Co₂Al₉ [P2₁/c, no. 14] (r2SCAN structure, axes a < b < c) was studied in r2SCAN + Boltzmann transport with a constant mean free path (remark: this method missed its lab check; so anisotropic that a polycrystal's value can lie far from the mean), where its directional mean of the ordinary Hall coefficient for ω_cτ ≪ 1 at 295 K (R_H < 0 for electrons) equals 2.52 ×10⁻¹⁰ m³/C.

ZrMoP [P6̄2m, no. 189] (r2SCAN structure) was studied in r2SCAN with spin–orbit coupling + Boltzmann transport with a constant relaxation time (remark: the same calculation in r2SCAN missed its lab check on Hall coefficients for a constant mean free path; the mean Hall coefficient's sign depends on the scattering that is assumed; so anisotropic that a polycrystal's value can lie far from the mean), where its weak-field ordinary Hall coefficient at 295 K with the magnetic field along the a axis equals 1.12 ×10⁻¹⁰ m³/C, its weak-field ordinary Hall constant at 295 K for a c-axis field (positive if hole-like) equals -6.99 ×10⁻¹⁰ m³/C and its directional mean of the ordinary Hall coefficient for ω_cτ ≪ 1 at 295 K (R_H < 0 for electrons) equals -1.58 ×10⁻¹⁰ m³/C.

Within PBEsol + Boltzmann transport with a constant mean free path, BaCu8As4 [I4/m] (r2SCAN structure) (remark: the same calculation in r2SCAN missed its lab check; so anisotropic that a polycrystal's value can lie far from the mean) is found to have a weak-field ordinary Hall coefficient at 295 K with the magnetic field along the a axis of 4.97 ×10⁻¹⁰ m³/C, a weak-field ordinary Hall constant at 295 K for a c-axis field (positive if hole-like) of 2.17 ×10⁻¹⁰ m³/C and a directional mean of the ordinary Hall coefficient for ω_cτ ≪ 1 at 295 K (R_H < 0 for electrons) of 4.04 ×10⁻¹⁰ m³/C.

Y₅Si₃C [P6₃/mcm, no. 193] (r2SCAN structure) was studied in LAK + Boltzmann transport with a constant relaxation time (remark: the same calculation in r2SCAN missed its lab check on Hall coefficients for a constant mean free path; so anisotropic that a polycrystal's value can lie far from the mean), where its weak-field ordinary Hall coefficient at 295 K with the magnetic field along the a axis equals 9.97 ×10⁻¹⁰ m³/C, its weak-field ordinary Hall constant at 295 K for a c-axis field (positive if hole-like) equals -40.1 ×10⁻¹⁰ m³/C and its directional mean of the ordinary Hall coefficient for ω_cτ ≪ 1 at 295 K (R_H < 0 for electrons) equals -6.71 ×10⁻¹⁰ m³/C.

ScIr₃B₄ [P6₃/m, no. 176] (r2SCAN structure) was studied in PBEsol + Boltzmann transport with a constant relaxation time (remark: the same calculation in r2SCAN missed its lab check on Hall coefficients for a constant mean free path), where its weak-field ordinary Hall coefficient at 295 K with the magnetic field along the a axis equals 45.4 ×10⁻¹⁰ m³/C, its weak-field ordinary Hall constant at 295 K for a c-axis field (positive if hole-like) equals 19.8 ×10⁻¹⁰ m³/C and its directional mean of the ordinary Hall coefficient for ω_cτ ≪ 1 at 295 K (R_H < 0 for electrons) equals 36.9 ×10⁻¹⁰ m³/C.

Within LAK + Boltzmann transport with a constant relaxation time, LuGe2 [Cmcm] (r2SCAN structure, axes c < a < b) (remark: the same calculation in r2SCAN missed its lab check on Hall coefficients for a constant mean free path; so anisotropic that a polycrystal's value can lie far from the mean) is found to have a weak-field ordinary Hall coefficient at 295 K with the magnetic field along the a axis of 1.16 ×10⁻¹⁰ m³/C, a low-field ordinary Hall constant at 295 K for a field applied along the b direction (positive if hole-like) of 0.059 ×10⁻¹⁰ m³/C, a weak-field ordinary Hall constant at 295 K for a c-axis field (positive if hole-like) of 2.91 ×10⁻¹⁰ m³/C and a directional mean of the ordinary Hall coefficient for ω_cτ ≪ 1 at 295 K (R_H < 0 for electrons) of 1.37 ×10⁻¹⁰ m³/C.

Within LAK + Boltzmann transport with a constant relaxation time, CaZn₂ [P6₃/mmc, no. 194] (r2SCAN structure) (remark: the same calculation in r2SCAN missed its lab check on Hall coefficients for a constant mean free path) is found to have a weak-field ordinary Hall coefficient at 295 K with the magnetic field along the a axis of 1.09 ×10⁻¹⁰ m³/C, a weak-field ordinary Hall constant at 295 K for a c-axis field (positive if hole-like) of 2.07 ×10⁻¹⁰ m³/C and a directional mean of the ordinary Hall coefficient for ω_cτ ≪ 1 at 295 K (R_H < 0 for electrons) of 1.42 ×10⁻¹⁰ m³/C.

Within r2SCAN with spin–orbit coupling + Boltzmann transport with a constant mean free path, SrZnSi [P63/mmc] (r2SCAN structure) (remark: the same calculation in r2SCAN missed its lab check; the mean Hall coefficient's sign depends on the scattering that is assumed; may not be converged; so anisotropic that a polycrystal's value can lie far from the mean) is found to have a weak-field ordinary Hall coefficient at 295 K with the magnetic field along the a axis of -23.2 ×10⁻¹⁰ m³/C, a weak-field ordinary Hall constant at 295 K for a c-axis field (positive if hole-like) of 3.58 ×10⁻¹⁰ m³/C and a directional mean of the ordinary Hall coefficient for ω_cτ ≪ 1 at 295 K (R_H < 0 for electrons) of -14.3 ×10⁻¹⁰ m³/C.